Calculated properties

Calculations on holes in GeSiO4 [I-4] with r2SCAN + spin-orbit coupling (remark: The holes are so heavy that they may hop rather than move in bands, which the calculation assumes) yield a peak relaxation-time-normalized power factor at 300 K of 15 ×10¹⁰ W/(m K² s), a peak relaxation-time-normalized power factor at 600 K of 14 ×10¹⁰ W/(m K² s) and a peak relaxation-time-normalized power factor at 900 K of 13 ×10¹⁰ W/(m K² s).